compound, system, theory, remark, initial-state O 1s binding-energy shift (relative to its element's mean in the defect-free film) [eV], initial-state O 1s binding-energy shift (relative to the same atom without the defect) [eV]
amorphous indium gallium zinc oxide with an atomic ratio of In:Ga:Zn = 2:1:1, "O atom (bonded to 2 In and 1 Ga; 2.51 Å from the defect) at an O vacancy holding two H (charge 0; as two H on metals; the missing O was bonded to 1 In, 2 Ga and 1 Zn; nearest metals Ga at 1.7 Å, Zn at 1.8 Å, In at 2.2 Å, Ga at 3.1 Å and In at 3.7 Å)", r2SCAN, not checked against measurements; a learned potential made the glass; with the core hole its sign may differ, -0.49, -0.04
a-Ga-Zn-O (cation ratio Ga:Zn = 1:1), "O atom (bonded to 1 Ga and 2 Zn; 2.72 Å from the defect) at an O vacancy holding one H (charge -1; as H on metal; the missing O was bonded to 2 Ga and 1 Zn; nearest metals Ga at 1.8 Å, Ga at 1.8 Å, Zn at 2.4 Å, Zn at 3.0 Å and Zn at 3.3 Å)", r2SCAN, "not checked against measurements; a learned potential made the glass; metals trap two of the electrons; without the cell's charged background, about 0.2 eV higher per unit of positive charge; with the core hole its sign may differ", -0.50, 0.05